Task: estimate the rSCAN result for the (0001) face of trigonal tellurium (6.0 Å film).
Answer: calculated direct band gap 1.021 eV
Measurements on bulk Te (P3121) find a band gap of 0.33 eV (0 K).

Q: What does HSE06@PBE give for a (001) film of indium tantalate (about 8 Å thick, with Te for the outermost O)?
A: The calculated direct band gap is 1.177 eV.